Compound  System  Theory  Remark  Smallest-magnitude ¹¹B A-tensor principal component [MHz]  Boron-11 HFC principal value (second largest in magnitude) [MHz]  Principal ¹¹B hyperfine coupling constant with the largest absolute value [MHz]  Core spin-polarisation contribution to the ¹¹B Fermi contact term [MHz]
hexagonal boron nitride  Mg_B defect, at the measured lattice, charge +1, spin 1, about C3v symmetry, nucleus: B with 3 N at 1.44 to 1.45 Å, 2.78 Å from the atom with the most spin, mean of 3 alike  DFT-HSE06  in a test radical the isotropic part was over 25% off the all-electron value  -0.29  -1.36  -1.61  -0.01